Computed values

MgPbBeSnTe4 (space group P2/m) | DFT-r2SCAN | theoretical density 6.436 g/cm^3 | avg. NN distance r_NN 2.929 Å | lattice constant a 7.423 Å | b 4.244 Å | lattice parameter c 7.524 Å | β (conventional cell) 108.8 deg
Cd2SnS2Te (space group P3m1) | DFT-r2SCAN | theoretical density 4.715 g/cm^3 | avg. NN distance r_NN 2.649 Å | lattice constant a 4.372 Å | lattice parameter c 11.39 Å | Sn-site bond length averaged over the 4 nearest neighbours 2.899 Å
Au₃VSe₄ (space group P4̄3m, cubic), biaxial ε_∥ = +0.75%, (110) plane | DFT-HSE06 | theoretical density 7.100 g/cm^3 | avg. NN distance r_NN 2.452 Å | d_min(Se–first shell) 2.387 Å | maximum first-shell Se–neighbour separation r_max 2.562 Å | (110) out-of-plane strain -0.672 %
In₄AlP₃N₂ (space group Cm, monoclinic) | DFT-r2SCAN | theoretical density 5.031 g/cm^3 | avg. NN distance r_NN 2.205 Å | lattice constant a 19.84 Å | b 3.857 Å | lattice parameter c 5.420 Å | β (conventional cell) 104.9 deg
ZrZn (space group P4/mmm, tetragonal) | DFT-r2SCAN | theoretical density 7.086 g/cm^3 | avg. NN distance r_NN 2.878 Å | lattice constant a 3.324 Å | lattice parameter c 3.322 Å | Zn-site bond length averaged over the 12 nearest neighbours 3.026 Å
In2Al3As2Sb3 (space group R3m) | DFT-r2SCAN | theoretical density 4.728 g/cm^3 | avg. NN distance r_NN 2.610 Å | lattice constant a 4.341 Å | Al-site bond length averaged over the 4 nearest neighbours 2.632 Å
Tl₂MgGeS₄ (space group I4̄2m, tetragonal) | DFT-r2SCAN | theoretical density 5.341 g/cm^3 | avg. NN distance r_NN 2.506 Å | lattice constant a 7.861 Å | lattice parameter c 6.378 Å | Mg-site bond length averaged over the 4 nearest neighbours 2.486 Å
CuGaO2 (space group I-42d) | DFT-r2SCAN | theoretical density 5.850 g/cm^3 | avg. NN distance r_NN 1.916 Å | lattice constant a 4.644 Å | lattice parameter c 8.699 Å | minimum nearest-neighbour distance for Cu 2.098 Å [lab value: CuGaO2 (R-3m): density = 6.034 g/cm³ (X-ray)]
Mg3Cu3Ge (space group R-3m) | DFT-r2SCAN | theoretical density 4.851 g/cm^3 | avg. NN distance r_NN 2.631 Å | lattice constant a 8.556 Å | lattice parameter c 5.446 Å | Cu-site bond length averaged over the 12 nearest neighbours 2.791 Å
Ti₂NiPd₅ (space group I4/mmm, tetragonal) | DFT-r2SCAN | theoretical density 10.00 g/cm^3 | avg. NN distance r_NN 2.717 Å | lattice constant a 5.458 Å | lattice parameter c 7.652 Å | average distance between Ni and its 12 nearest neighbours 2.721 Å | average distance between Pd and its 12 nearest neighbours 2.721 Å
In₆SeS₃ (space group Pm, monoclinic) | DFT-r2SCAN | theoretical density 5.649 g/cm^3 | avg. NN distance r_NN 2.763 Å | lattice constant a 6.832 Å | b 3.957 Å | lattice parameter c 9.664 Å | β (conventional cell) 103.5 deg
Mg₂ZnCu₃ (space group R3̄m, rhombohedral) | DFT-r2SCAN | theoretical density 5.846 g/cm^3 | avg. NN distance r_NN 2.610 Å | lattice constant a 4.996 Å | lattice parameter c 12.01 Å | Zn-site bond length averaged over the 12 nearest neighbours 2.698 Å
WO2 (space group I4/mmm) | r2SCAN+rVV10 | theoretical density 12.24 g/cm^3 | avg. NN distance r_NN 2.119 Å | average distance between W and its 3 nearest neighbours 2.119 Å [lab value: WO2 (monoclinic, P21/c): density = 10.8 g/cm³ (298 K)]
Ti₂W₃C₅ (space group Amm2, orthorhombic) | DFT-r2SCAN | theoretical density 11.14 g/cm^3 | avg. NN distance r_NN 2.181 Å | lattice constant a 2.795 Å | b 14.75 Å | lattice parameter c 5.117 Å | Ti-site bond length averaged over the 6 nearest neighbours 2.236 Å
Cu₃AuSn₂ (space group P3̄m1, trigonal) | DFT-r2SCAN | theoretical density 10.48 g/cm^3 | avg. NN distance r_NN 2.707 Å | lattice constant a 4.574 Å | lattice parameter c 5.464 Å | Cu-site bond distance averaged over the first neighbor shell 2.905 Å
Zn₂Cd₂SSe₂Te (space group Cm, monoclinic) | DFT-HSE06 | theoretical density 5.306 g/cm^3 | avg. NN distance r_NN 2.498 Å | lattice constant a 13.89 Å | b 4.186 Å | lattice parameter c 7.366 Å | β (conventional cell) 100.3 deg
ScTi2TaO8 (space group I-4m2) | DFT-r2SCAN | theoretical density 5.296 g/cm^3 | avg. NN distance r_NN 1.840 Å | lattice constant a 6.673 Å | lattice parameter c 6.331 Å | Sc-site bond length averaged over the 8 nearest neighbours 2.269 Å
Rb2SiP2 (space group Ibam) | DFT-r2SCAN | theoretical density 2.900 g/cm^3 | avg. NN distance r_NN 2.734 Å | lattice constant a 7.176 Å | b 13.55 Å | lattice parameter c 6.147 Å | Rb-site bond length averaged over the 10 nearest neighbours 3.588 Å
SrAu₃Ga₂ (space group P6/mmm, hexagonal) | DFT-r2SCAN | theoretical density 10.97 g/cm^3 | avg. NN distance r_NN 2.781 Å | lattice constant a 5.957 Å | lattice parameter c 4.030 Å | Au-site bond length averaged over the 8 nearest neighbours 2.814 Å
Hg2Pb5S4Se3 (space group R3m) | DFT-PBEsol | theoretical density 8.504 g/cm^3 | avg. NN distance r_NN 2.892 Å | lattice constant a 4.165 Å | lattice parameter c 70.27 Å | Hg-site bond length averaged over the 6 nearest neighbours 2.824 Å
Lu₃MoO₆ (space group R3̄, rhombohedral) | DFT-PBEsol | theoretical density 9.009 g/cm^3 | avg. NN distance r_NN 2.129 Å | lattice constant a 9.244 Å | lattice parameter c 10.71 Å | Lu-site bond length averaged over the 6 nearest neighbours 2.221 Å
VSi2 (space group Cmcm) | DFT-r2SCAN | theoretical density 4.598 g/cm^3 | avg. NN distance r_NN 2.446 Å | lattice constant a 3.382 Å | b 12.96 Å | lattice parameter c 3.531 Å | V-site bond length averaged over the 10 nearest neighbours 2.572 Å [lab value: VSi2 (C40, P6222): density = 4.71 g/cm³ (calculated from X-ray cell)]
Zn₂Y (space group P6/mmm, hexagonal) | DFT-PBEsol | theoretical density 6.293 g/cm^3 | avg. NN distance r_NN 2.716 Å | lattice constant a 4.397 Å | lattice parameter c 3.462 Å | Zn-site bond length averaged over the 11 nearest neighbours 2.998 Å
PbSe (space group P3m1) | r2SCAN+rVV10 | theoretical density 7.741 g/cm^3 | avg. NN distance r_NN 2.889 Å | lattice constant a 4.147 Å | lattice parameter c 4.122 Å | Pb-site bond length averaged over the 3 nearest neighbours 2.889 Å [lab value: PbSe (clausthalite, Fm-3m): density = 8.1 g/cm³ (288 K)]
LaYIr₄ (space group F4̄3m, cubic) | DFT-PBEsol | theoretical density 15.25 g/cm^3 | avg. NN distance r_NN 2.828 Å | lattice constant a 7.572 Å | Ir-site bond length averaged over the 6 nearest neighbours 2.677 Å
CaGeF₆ (space group Fm3̄m, cubic) | DFT-HSE06 | theoretical density 2.817 g/cm^3 | avg. NN distance r_NN 1.856 Å | lattice constant a 8.115 Å | Ge-site bond length averaged over the 6 nearest neighbours 1.799 Å [lab value: a = 7.96 Å (ordered ReO3 type, high-temperature form, at or above 390 K)]
RhCuAl (space group P3̄m1, trigonal) | DFT-r2SCAN | theoretical density 8.308 g/cm^3 | avg. NN distance r_NN 2.514 Å | lattice constant a 4.199 Å | lattice parameter c 5.065 Å | Rh-site bond length averaged over the 14 nearest neighbours 2.738 Å
RePt₈ (space group I4/mmm, tetragonal) | DFT-r2SCAN | theoretical density 21.21 g/cm^3 | avg. NN distance r_NN 2.720 Å | lattice constant a 8.368 Å | lattice parameter c 3.906 Å | Re-site bond length averaged over the 12 nearest neighbours 2.734 Å
CaPtCN (space group P4/nmm, tetragonal) | DFT-r2SCAN | theoretical density 8.273 g/cm^3 | avg. NN distance r_NN 1.813 Å | lattice constant a 3.728 Å | lattice parameter c 7.546 Å | Pt-site bond length averaged over the 4 nearest neighbours 2.299 Å
Ce2Ru2Zn (space group Immm) | DFT-r2SCAN | theoretical density 9.255 g/cm^3 | avg. NN distance r_NN 2.660 Å | lattice constant a 4.417 Å | b 5.836 Å | lattice parameter c 7.624 Å | Ce-site bond length averaged over the 15 nearest neighbours 3.242 Å
Ca₄Au₂BiP (space group P2/m, monoclinic) | DFT-r2SCAN | theoretical density 6.648 g/cm^3 | avg. NN distance r_NN 3.151 Å | lattice constant a 5.182 Å | b 5.183 Å | lattice parameter c 7.386 Å | β (conventional cell) 90.02 deg
CaMn₂P₂ (space group P2₁/m, monoclinic) | DFT-PBEsol (remark: doubtful) | theoretical density 4.630 g/cm^3 | avg. NN distance r_NN 2.381 Å | lattice constant a 6.567 Å | b 3.439 Å | lattice parameter c 6.764 Å | β (conventional cell) 95.71 deg